Simulation summary

GGA-PBE run on Pb2YInTe5 in #4 finished: density = 6.407 g/cm³, mean distance to the nearest neighbour = 2.963 Å, lattice constant a = 4.427 Å, lattice constant b = 14.30 Å, lattice constant c = 10.52 Å, β of the conventional cell = 102.1 °
GGA-PBEsol run on Ag2BaMgP2O8 in #164 finished: density = 5.447 g/cm³, mean distance to the nearest neighbour = 1.791 Å, lattice constant a = 5.333 Å, lattice constant c = 7.022 Å